* Ti4C3O (Pm-3m): r2SCAN calculated density 5.07 g/cc, energy above the lowest-energy combination of other phases 33 meV atom⁻¹, E_coh 7.02 eV/atom, Fermi-level density of states 0.32 per eV per atom